Simulation summary

InSbF6 (C2/m), +0.75% shear strain between [100] and [010]; r2SCAN (remark: doubtful: the cell may not be fully relaxed); energy relative to the unstrained cell -0.009 meV/atom
ε-indium monoselenide, +1.5% axial strain along [11-20] at fixed cross-section; r2SCAN+rVV10; energy relative to the unstrained cell 1.426 meV/atom; uniaxial stress, positive in tension 1.018 GPa
MgCdHg4Te6 (P3m1, no. 156), ε_biax = +1% in the (0001) plane; PET-OMat-S (machine-learned potential); energy relative to the unstrained cell 1.549 meV/atom; mean in-plane stress, positive in tension 0.681 GPa
HfSiO4 (I41/amd), +2% biaxial strain in the (100) plane; r2SCAN+SOC; energy relative to the unstrained cell 14.53 meV/atom; mean in-plane stress, positive in tension 10.38 GPa
aluminum arsenide (P4_2/mnm, no. 136), -2.4% uniaxial strain parallel to [110]; optPBE-vdW; energy relative to the unstrained cell 3.086 meV/atom; uniaxial stress, positive in tension -1.608 GPa
FeCuC5N6O (I4mm), +1.2% biaxial strain in the (001) plane; SevenNet-l3i5+D3(BJ) (machine-learned potential) (remark: doubtful: it relaxed to a cell whose proportions differ from the given one's by over 8%); energy relative to the unstrained cell -4.617 meV/atom; mean in-plane stress, positive in tension -0.204 GPa
rock-salt magnesium telluride, ε_biax = +0.5% in the (001) plane; LDA; energy relative to the unstrained cell 0.350 meV/atom; mean in-plane stress, positive in tension 0.583 GPa
AgSnSb (F-43m), +2.25% uniaxial strain along [001], other dimensions held; vdW-DF2; energy relative to the unstrained cell 2.591 meV/atom; uniaxial stress, positive in tension 1.258 GPa
MgCu2SiSeTe3 (Cm, no. 8), ε_biax = +2.25% in the (001) plane; r2SCAN; energy relative to the unstrained cell 5.316 meV/atom; mean in-plane stress, positive in tension 1.415 GPa
Hf2Mn3Ir (R-3m, no. 166), ε_biax = -1% in the (11-20) plane; SevenNet-0 (machine-learned potential) (remark: not the ground state; doubtful: it relaxed to a cell whose proportions differ from the given one's by over 8%); energy relative to the unstrained cell 1.993 meV/atom; mean in-plane stress, positive in tension -2.172 GPa
Al5As2P3 (R3m, no. 160), ε_biax = -1.5% in the (0001) plane; GFN1-xTB (tight binding); energy relative to the unstrained cell 4.558 meV/atom; mean in-plane stress, positive in tension -2.321 GPa
ZnIn2SnN4 (I-4, no. 82), [100]–[001] shear strain: +4.5%; PBEsol+D3(BJ); energy relative to the unstrained cell 7.691 meV/atom; shear stress 3.817 GPa